{"formula": "AgNi2AsO6", "sg": "R3", "case": "spins alternating (10-11) planes", "xc": "PBEsol", "net spin moment [μ_B/atom]": 0.20}
{"formula": "Zr2FeN", "sg": "P63/mmc", "xc": "TM", "net spin moment [μ_B/atom]": 0.26}
{"formula": "NbFe3", "sg": "Pm-3m", "xc": "RPA@PBEsol", "remark": "doubtful: it includes the strain energy of another functional's geometry", "formation energy per atom [eV per atom]": 0.14}
{"formula": "BaPdF5", "sg": "Immm", "case": "+1% biaxial strain in the (001) plane, other dimensions held", "xc": "PBEsol", "calculated bandgap energy [eV]": 0.00}